First-principles data

## MnP-type ruthenium arsenide
DFT (PBE) results
K$_{0}$: 177 GPa

## Be$_{5}$SiB$_{3}$ (Imm2)
DFT (PBE) results
K$_{0}$: 157 GPa

## CrSbS$_{3}$ (chromium antimony trisulfide) (Pnma)
DFT (r2SCAN) results
K$_{0}$: 40 GPa

## In$_{3}$Au$_{2}$PtSc$_{3}$ (P$\bar{6}$2m), no spin
DFT (r2SCAN) results
K$_{0}$: 109 GPa

## In$_{2}$Au$_{7}$Pt (Amm2), no spin
DFT (r2SCAN) results
K$_{0}$: 140 GPa

## RuTaSi (Ima2)
DFT (PBE) results
K$_{0}$: 241 GPa

## B2 TcV
DFT (r2SCAN) results
K$_{0}$: 273 GPa

## Ru$_{3}$VH$_{3}$ (P3m1)
DFT (r2SCAN) results
K$_{0}$: 286 GPa